DFT results

Formula; Space group; Theory; ρ(300 K) [uOhm cm]
L12 Pd3Au; -; GGA-PBEsol; 6.2
monoclinic LaN2; No. 15; GGA-PBEsol; 19.5
cubic Hf2CuGa; No. 225; GGA-PBEsol; 46.1
orthorhombic WRuRhPt; No. 47; r²SCAN; 23.9